First-principles data

compound & system & theory & E$_{B}$(Rh 3d5/2) (E$_{F}$ = 0, calibrated to one experimental line) [eV] & Rh 3d5/2 binding energy shift relative to the substrate peak [eV] & Rh 3d5/2 core-level shift excluding final-state screening, relative to the same line of the substrate [eV] & screening component of the substrate-referenced rhodium 3d5/2 binding-energy shift [eV] \\
\hline
clean Rh(111) & surface Rh atom (bonded to 9 Rh, and to N of the adsorbate; 0.1 Å above the adsorbate-free surface's top heavy atom; one of 3 alike) beside intact adsorbed NH, θ = 1.01 nm⁻² & r²SCAN ΔSCF on r²SCAN+rVV10 geometries & 307.14 & -0.08 & -0.22 & 0.14 \\